crystal	symmetry	case	theory	remark	surface energy [J m⁻²]
(11-20)-oriented trigonal NiCo2Hf3Si3 surface	P3m1, trigonal	5.9 Å film	SevenNet-l3i5 (machine-learned potential)	-	1.62
(001)-oriented orthorhombic Ni2Pt surface	Cmcm, orthorhombic	9.2 Å film	PET-OMat-S (machine-learned potential)	-	2.19
(001)-oriented monoclinic BeLiN surface	P2_1/c, monoclinic	7.1 Å film	r²SCAN	-	2.63
SrRh2Bi2	P21/m	(010) surface, 4.7 Å film	r²SCAN	-	0.55
SrLaGa2	P21/m	(010) surface, 6.5 Å film	MACE-MPA-0 (machine-learned potential)	-	0.69
Pd5CuGa6	Cmmm	(010) surface, 19.5 Å film	HISS	doubtful: it includes the strain energy of another functional's geometry	0.96
(100)-oriented orthorhombic InAu2 surface	Cmc2_1, orthorhombic	8.8 Å film	HSE	doubtful: it includes the strain energy of another functional's geometry	0.62
(100)-oriented orthorhombic In2AgNi surface	Imm2, orthorhombic	8.8 Å film	r²SCAN	-	0.91
(0001)-oriented hexagonal Ga2Mg surface	P6_3/mmc, hexagonal	10.2 Å film	HISS	doubtful: it includes the strain energy of another functional's geometry	1.47
MgGa2SiN4	I-42m	(100) surface, 6.8 Å film	N12	doubtful: it includes the strain energy of another functional's geometry	3.26
(100)-oriented tetragonal In2CdGeAs4 surface	I-42m, tetragonal	15.1 Å film	MACE-MPA-0+D3(BJ) (machine-learned potential)	-	0.96
(010)-oriented orthorhombic CoRu2Sc3 surface	Cmmm, orthorhombic	19.9 Å film	BEEF-vdW	doubtful: it includes the strain energy of another functional's geometry	1.96